{"compound": "O6 Ru2 Yb1", "space_group": "No. 162", "method": "DFT (r2SCAN)", "average Yb Bader charge [e]": 2.18, "average Ru Bader charge [e]": 2.02, "average O Bader charge [e]": -1.04}